compound & space group & functional & remark & energy of the lowest plasmon for the best-conducting or the mean polarisation [eV] \\
\hline
La2Sb & I4/mmm & r²SCAN+rVV10, for the best-conducting or the mean polarisation & above a zero of ε1 at 2.02 eV that is too damped to count & 11.50 \\